DFT results

| compound | symmetry | theory | result |
|---|---|---|---|
| AlHf4S8 | F-43m | r2SCAN meta-GGA | σ_abs/V for a small spherical nanoparticle in water at λ = 400–700 nm 3.9 μm²/μm³; σ_abs/V for a small spherical nanoparticle in water at λ = 700–1350 nm 17 μm²/μm³ |
| MoFe4Cu | F-43m | r2SCAN meta-GGA | volume per atom 12.2 A^3/atom |
| CoRhPt | I4mm | r2SCAN meta-GGA | formation enthalpy -0.07 eV/atom |
| monoclinic Rb3NdY2S6 | C2/m, no. 12 | r²SCAN+rVV10 | electron effective mass along [010] 0.51 mₑ; a-axis electron effective mass 0.52 mₑ; electron effective mass perpendicular to the ab plane 0.70 mₑ |
| Ir4Pt | Immm | r2SCAN meta-GGA | perceptual lightness L* 89; a* value 0.00; b* coordinate in CIELAB colour space 0.00; colour coordinate C* (CIELAB) 0.00 |
| tetragonal HfVSb | I4/mmm, no. 139 | r2SCAN meta-GGA | perceptual lightness L* 76; a* value -1; b* coordinate in CIELAB colour space 2; colour coordinate C* (CIELAB) 2 |
| triclinic K4HfSb2F14 | P-1, no. 2 | r2SCAN meta-GGA | average partial charge on potassium by Bader partitioning 0.91 e; average partial charge on hafnium by Bader partitioning 2.89 e; average partial charge on antimony by Bader partitioning 2.22 e; average partial charge on fluorine by Bader partitioning -0.78 e |
| tetragonal CaZrP | P4/nmm, no. 129 | r2SCAN meta-GGA | width of the hyperbolic region 0.31 eV; average interband ε₂ between 800 and 2500 nm 10 |
| orthorhombic TmNiB4 | Pbam, no. 55 | r2SCAN meta-GGA | volume per atom 9.3 A^3/atom |
| LaPuH2I4 | P-6m2 | r²SCAN+rVV10 shifted to the HSE06 gap | direct-transition absorption onset at α = 1 × 10⁴ cm⁻¹ 2.88 eV; calculated absorption threshold measured from the band-gap energy 0.19 eV; direct-transition absorption onset at α = 10 × 10⁴ cm⁻¹ 2.88 eV; 589 nm absorption coefficient due to k-conserving transitions 0.00 per μm; ideal solar conversion efficiency of a 0.5 micron thick PV cell without phonon-assisted absorption 4.5 % |
| CoInTiS3 | P21/m | HSE06 hybrid DFT | calculated bandgap 1.12 eV |
| cubic YNi4Sn12 | Im-3, no. 204 | r2SCAN meta-GGA | reflectivity at 450 nm 66 %; reflectivity at 550 nm 67 %; reflectivity at 633 nm 69 %; reflectivity at 650 nm 69 % |